DFT results

Calculations on AlNbMn (space group P6_3/mmc, hexagonal) (using the TiNbAl cell parameters) with DFT-HSE06 yield a theoretical electronic band gap of 0.0 eV. With GAM, we obtain for Sr5BaSO3Te2 (space group Cm, monoclinic) a theoretical electronic band gap of 1.4 eV. Calculations on Bi4Ir4SeS3 (space group R3, rhombohedral) with DFT-HSE06 yield a theoretical electronic band gap of 1.4 eV. With DFT-HSE06, we obtain for NbLa2KO6 (space group C2/m, monoclinic) a theoretical electronic band gap of 5.3 eV.